Computed values

With PBEsol, we obtain for HfPtSi [#216] an electron effective mass m* of 1.05 m0.
With PET-MAD-S 1.6 (machine-learned potential), we obtain for AlB2-type TaB2 [P6/mmm] (-1% biaxial strain in the (11-20) plane) a lowest zone-center optical phonon frequency (negative if imaginary) of 419.0 cm⁻¹.
With SCAN, we obtain for GaBAs2 [P-4m2] (-2.4% uniaxial strain along [110]) a computed minimum direct band gap of 0.806 eV.
With revPBE, we obtain for NiRhAl$_{2}$ [#123] (remark: without LO-TO splitting) a highest phonon wavenumber at q = 0 (without LO–TO splitting) of 390 cm⁻¹.
Calculations on Mg4SnSi [P4/mmm] with PBEsol yield a ρ of 2.908 g/cm^3, a mean nearest-neighbour (NN) spacing of 2.800 angstrom, a mean separation ⟨d⟩ between silicon and its 8 closest neighbors of 2.786 angstrom and a mean separation ⟨d⟩ between tin and its 8 closest neighbors of 2.873 angstrom.
With MACE-MPA-0 (machine-learned potential), we obtain for RuRh [#166] a cell volume per atom of 14.1 Å³/atom.
Calculations on LiNbO2 [P63/mmc] (at 4 GPa) with PET-MAD-S 1.6 (machine-learned potential) yield a κ$_{l}$,avg (300 K) of 17.92 W/(m·K), a lattice thermal conductivity perpendicular to the c axis at 300 K of 23.91 W/(m·K), a lattice thermal conductivity in the c direction at 300 K of 5.950 W/(m·K) and an isotopically pure lattice thermal conductivity κ$_{pure}$ at 300 K, averaged over x, y and z of 18.07 W/(m·K).
With PBE, we obtain for SnCu$_{2}$ [#139] a computed band gap of 0.00 eV.
Calculations on 3C-silicon carbide [#216] (under biaxial strain of +3% in the (110) plane) with LDA yield a hole effective mass (harmonic mean over directions) of 0.520 m0, a total energy per atom referenced to zero strain of 31.66 meV/atom and a mean in-plane stress (negative in compression) of 15.96 GPa. As measured, unstrained SiC (3C, F-43m) has a hole mass of 0.45 m_e.
Calculations on dicalcium nitride (Ca$_{2}$N) [#166] with PBEsol yield a formation energy of -0.84 eV/atom.
With PBEsol, we obtain for ScAlN2 [C2/m] an electron effective mass m* of 0.53 m0.
Calculations on MgZn$_{2}$O$_{3}$ [#119] with PBEsol (remark: without LO-TO splitting) yield a highest phonon wavenumber at q = 0 (without LO–TO splitting) of 579 cm⁻¹.
Calculations on NbRuRhAl [P4mm] with r2SCAN yield a formation energy of -0.69 eV/atom.
Calculations on LiPbF$_{3}$ [#221] with PET-MAD-S 1.6 (machine-learned potential) yield a cell volume per atom of 11.6 Å³/atom.
With PBEsol, we obtain for bcc sodium (under biaxial strain of +1% in the (110) plane) a DOS within ~0.2 eV of E$_{F}$ of 0.459 states/eV per atom, an average Fermi velocity of 10.69 10⁵ m/s, an unscreened plasma energy averaged over polarisation directions of 6.000 eV, a (ρλ)_avg over directions of 14.08 10⁻¹⁶ Ω m², a total energy per atom referenced to zero strain of 0.090 meV/atom and a mean in-plane stress (negative in compression) of 0.088 GPa. Measurements on unstrained Na (Im-3m) find a plasma energy of 5.91 eV (from optical plasma edge, core polarisation neglected).
With PBEsol, we obtain for HgF2 [Fm-3m] a lowest zone-center optical phonon frequency (negative if imaginary) of 192.9 cm⁻¹.